crystal  case  theory  remark  result
the intermediate in the aqueous cleavage of the Si-H bond of SiH2(SiH3)-H (a cluster model of silicon) by HF2⁻  3 further explicit waters, etchant at 1 mol/L, associative path; at this point: adduct  B3LYP-D4/C-PCM  -  Si–H distance to the leaving group 1.490 angstrom; interatomic distance between Si and F in the new bond 1.936 angstrom; ∠(new ligand–central atom–leaving group) 86 deg
the gas-phase ligand exchange SiH2Cl2 + AlCl3 → SiHCl3 + AlHCl2  -  ωB97X-D3(BJ)  -  length of the reacting Si–H bond in the first reactant 1.47 angstrom; Mayer bond order of the reacting Si-H bond in the first reactant 0.94; Hirshfeld atomic charge on silicon in reactant 1 0.35 e; length of the reacting Al–Cl bond in the second reactant 2.07 angstrom; MBO(Al–Cl) for the reacting bond in the second reactant 1.27; Al Hirshfeld charge (reactant 2) 0.54 e
the intermediate in the aqueous cleavage of the Si-H bond of Si(SiH3)2F-H (a cluster model of silicon) by water  3 further explicit waters, in pure water, associative path; at this point: adduct  B3LYP-D4/C-PCM  -  Si–H distance to the leaving group 1.488 angstrom; interatomic distance between Si and O in the new bond 1.912 angstrom; ∠(new ligand–central atom–leaving group) 85 deg
intermediate in the aqueous oxidation of the Si-H bond of SiF3-H by H2O2  3 further explicit waters, etchant at 1 mol/L, multistep oxidation; at this point: adduct  B3LYP-D4/C-PCM  -  Si–H distance to the leaving group 1.477 angstrom; interatomic distance between Si and O in the new bond 1.804 angstrom; ∠(new ligand–central atom–leaving group) 83 deg
the second transition state in the aqueous cleavage of the Si-H bond of Si(OH)2F-H by HF2⁻  3 further explicit waters, etchant at 1 mol/L, associative path; at this point: Si-H breaks and H transfer  B3LYP-D4/C-PCM  -  Si–H distance to the leaving group 1.751 angstrom; unsigned wavenumber of the imaginary mode 517 cm⁻¹
gaseous SiH3(hfac)  name: (hexafluoroacetylacetonato)silane  ωB97X-D3(BJ)  -  distance between the central Si atom and a coordinating H atom 1.478 angstrom; shortest centre–ligand Si–O bond distance 1.693 angstrom; max. central atom-ligand distance d(Si-O) 2.743 angstrom; smallest H–Si–H bond angle 109 deg; maximum bond angle θ(H-Si-H) 115 deg; narrowest H–Si–O angle 71 deg
third intermediate in the aqueous oxidation of the Si-H bond of Si(NH2)3-H (a cluster model of hydrogen-rich nitride or polysilazane) by H2O2  3 further explicit waters, etchant at 1 mol/L, multistep oxidation; at this point: adduct  B3LYP-D4/C-PCM  -  Si–H distance to the leaving group 1.503 angstrom
transition state in the aqueous cleavage of the Si-H bond of Si(SiH3)3-H (a cluster model of silicon) by acid hydrolysis with H3O⁺  3 further explicit waters, etchant at 1 mol/L, direct path with no adduct; at this point: Si-O forms, Si-H breaks and 3 H transfers  B3LYP-D4/C-PCM  -  Si–H distance to the leaving group 1.777 angstrom; unsigned wavenumber of the imaginary mode 559 cm⁻¹; r(Si–O, forming) 2.012 angstrom; entering group–reaction centre–leaving group angle 175 deg
second transition state in the aqueous oxidation of the Si-H bond of Si(OH)F2-H by H2O2  3 further explicit waters, etchant at 1 mol/L, multistep oxidation; at this point: H-O forms, Si-H breaks, O-O breaks and H transfer  B3LYP-D4/C-PCM  -  Si–H distance to the leaving group 1.542 angstrom; unsigned wavenumber of the imaginary mode 578 cm⁻¹
intermediate in the aqueous cleavage of the Si-H bond of SiH(SiH3)2-H (a cluster model of silicon) by water (helped by NH3)  3 further explicit waters, etchant at 1 mol/L, associative path; at this point: adduct  B3LYP-D4/C-PCM  -  Si–H distance to the leaving group 1.498 angstrom; interatomic distance between Si and O in the new bond 1.939 angstrom; ∠(new ligand–central atom–leaving group) 88 deg
gas-phase oxidative addition Ru(Me-amd)2(CO) + SiH4 → RuH(Me-amd)2(SiH3)(CO)  Me-amd: N,N'-dimethylacetamidinate  ωB97X-D3(BJ)  a species has a lower, rearranged form; the bond is only partly broken in the product  distance in the product between the formerly bonded Si and H atoms 1.76 angstrom; Mayer bond order of the broken Si-H bond in the product 0.41; Ru-Si distance in the product (new bond) 2.41 angstrom; Mayer bond index for the Ru-Si bond formed in the product 0.66; Ru-H distance in the product (new bond) 1.61 angstrom; Mayer bond index for the Ru-H bond formed in the product 0.56
the intermediate in the aqueous oxidation of the Si-H bond of Si(SiH3)2(OH)-H (a cluster model of silicon) by H2O2  3 further explicit waters, etchant at 1 mol/L, multistep oxidation; at this point: adduct  B3LYP-D4/C-PCM  -  Si–H distance to the leaving group 1.481 angstrom